At the HSE03 level, GaNiRhMn (110) (space group F-43m, #216) (6.2 Å film) shows a density of states within about 0.2 eV of the Fermi energy of 0.347 states/eV per atom, a spin polarisation in the vicinity of the Fermi level of 16.02 % and a maximum site-projected spin moment of 4.378 μ_B.

According to GAM, a (11-20) surface slab of Ga2Pd2LaBa (about 9 Å thick, with Pb for the outermost Ga) has a density of states within about 0.2 eV of the Fermi energy of 0.854 states/eV per atom.